Calculated properties

formula	space group	system	method	calculated band gap [eV]
Hf3NbN4	Pmm2	-	PBEsol	0.00
HfNi6Sn	#187	-	SCAN+rVV10	0.00
Al5As4Ga3Sb4	#160	-	HSE06	0.56
BaO10Si2Sr5	#42	ε_biax = -1.2% in the (001) plane	HSE06	5.25
O12ScWY5	#1	-	HSE06	4.80
LaO3Y	#194	-	HSE06	4.89
Au4La	#139	-	HSEsol	0.00
O9YZr4	#1	under an applied pressure of 10 GPa	PBEsol	0.00
GeSiO4	Cmmm	on the lattice of SnSiO4	CAM-B3LYP	6.20
Pb5S3Se2	#166	-4.5% uniaxial strain parallel to [0001]	BEEF-vdW	0.28
AlCInTi2	#123	same cell size and shape as Sc2InAlC	r²SCAN	0.00
LaPt4Sr	#12	-	vdW-DF2	0.00